First-principles data

| Compound | Space group | System | Functional | Remark | Result | lab value |
|---|---|---|---|---|---|---|
| Rh2Pt4Pd9Cs2Te30 | P-31m, #162 | - | r²SCAN+rVV10 | - | magnetization M 0.00 Bohr magnetons per atom | - |
| Zn2Te3O8 | C2/c | - | HSE06 | - | calculated min. direct gap 4.78 eV | - |
| Al2SbAs | I-42d | (103) surface | r²SCAN+rVV10 | - | γ_surf 1.01 J m⁻² | - |
| Li2HoYTe4 | P3m1 | - | r²SCAN+rVV10 | - | cell volume per atom 30.7 Å3/atom | - |
| MnNiF4 | P21/c, #14 | - | r²SCAN+U | - | cell volume per atom 11.0 Å3/atom | - |
| Mo7Se8(100) | P-1, #2 | - | r2SCAN | on (100), N next to Mo, H to Se | DFT-r2SCAN reaction barrier for NH3 dissociation starting from the free molecule and clean surface 1.14 eV; NH3 dissociation barrier relative to the adsorbed molecule at the r2SCAN level 2.41 eV; NH3 dissociation TS energy (r2SCAN) 1.14 eV; adsorption energy ΔE_ads of NH3 dissociated into neighboring fragments, calculated with r2SCAN 0.67 eV | - |
| ordered Mg0.5Cd0.5As2(001) | Pc, #7 | - | r2SCAN | - | γ_surf 0.39 J m⁻² | - |
| orthorhombic CaHfO3 | Pnma | interstitial H | derived from HSE06, and from the study of a defect (r²SCAN, against HSE06's band edges) | - | defect formation energy of hydrogen in the +1 charge state at the hydrogen donor transition level 2.34 eV | - |
| V9Hf7Si8 | P4mm, #99 | - | r2SCAN | - | cell volume per atom 15.5 Å3/atom | - |
| orthorhombic W2C | - | - | r2SCAN | - | cell volume per atom 12.4 Å3/atom | - |
| Th2NaS3 | P-3m1, #164 | - | r2SCAN | - | formation energy from the elements -2.00 eV atom⁻¹ | - |
| BiPbLa2 | Cmcm, #63 | - | r2SCAN | - | formation energy from the elements -1.04 eV atom⁻¹ | - |
| Ca2Al2Ge2Te | R-3m | - | r2SCAN | - | calculated min. direct gap 0.64 eV | - |
| TlAsO2 | Pbcm, #57 | - | r²SCAN+rVV10 | - | crystallographic density Dx 6.96 g/cc; atomisation energy per atom 3.88 eV atom⁻¹ | - |
| Si3O3N2 | Cmc21, #36 | - | r2SCAN | - | formation energy from the elements -2.27 eV atom⁻¹ | - |
| BaBiSbTe | R3m | - | r²SCAN+rVV10 | - | K0 41 GPa | - |
| IrPt7O15F | P32, #145 | - | B3LYP | - | formation energy from the elements -0.54 eV atom⁻¹ | - |
| InScS2 | R-3m, #166 | - | r2SCAN | - | formation energy from the elements -1.50 eV atom⁻¹ | - |
| Cu2Pt3Co | P4/mmm, #123 | neutral vacant Co site | r2SCAN | - | vacancy-induced change in total magnetic moment -1.65 Bohr magnetons | - |
| Ba5P3 | Cmcm | - | r²SCAN+rVV10 | - | formation energy from the elements -1.08 eV atom⁻¹ | - |
| Sn11RhGe3SbO32 | C2/m, #12 | - | r2SCAN | - | shear modulus of elasticity 101 GPa; elastic modulus 261 GPa | - |
| modderite (CoAs) | - | - | r2SCAN | - | formation energy from the elements -0.19 eV atom⁻¹ | formation enthalpy -13.6 kcal/mol, or -0.295 eV/atom (CoP type, 298 K) |
| Cd4(BH4)I7 | P3m1 | - | r²SCAN+rVV10 | - | formation energy from the elements -0.46 eV atom⁻¹ | - |
| Fe6Mn6Zn11O32 | R-3m, #166 | - | r²SCAN+U | - | cell volume per atom 10.5 Å3/atom | - |
| Ca2Bi2O7 | P3121 | (10-11) surface | r2SCAN | may be polar | γ_surf 1.03 J m⁻² | - |
| CuZr4P5 | P2/m, #10 | - | r2SCAN | - | shear modulus of elasticity 64 GPa; elastic modulus 161 GPa | - |
| Y2MgPdO6 | P21/c | (010) surface | r2SCAN | - | γ_surf 1.77 J m⁻² | - |
| Al4Ca3SrLi4N8 | P1, #1 | - | r2SCAN | - | cell volume per atom 11.7 Å3/atom | - |
| Fe12KSb6 | P-31m, #162 | - | r2SCAN | - | cell volume per atom 17.9 Å3/atom | - |
| GaBe3Ti2(11-22) | P63/mmc, #194 | - | r2SCAN | - | work function Φ 4.11 eV | - |
| Ti4Ge4BiSb3 | P4/nmm, #129 | - | r2SCAN | - | K0 104 GPa | - |
| Ni2CsTe3 | R-3m, #166 | compare: mixture | LDA | - | volume in the local-density approximation 27.81 Å3/atom; E_f (LDA) -0.408 eV atom⁻¹ | - |